Calculations on beta-In2Se3 (space group R-3m) (carriers: both) with HSE yield a HSE06 electron effective mass along the lightest direction of 0.16 mₑ, a HSE06 electron effective mass along the heaviest direction of 0.23 mₑ, an assured HSE06 electron DOS effective mass of 0.45 mₑ, a HSE06 Fermi surface complexity factor for electrons of 3.3, an assured Fermi surface complexity factor for electrons from HSE06 of 3.3 and a smallest HSE06-calculated vertical energy difference between the electron band and the next band near the CB edge of 2.96 eV.